- (001)-oriented tetragonal Cr₂Sc₄Mn₃O₁₂ surface [#141]: PET-MAD E_ads(H₂, molecular) (MLIP energies and geometries) -0.60 eV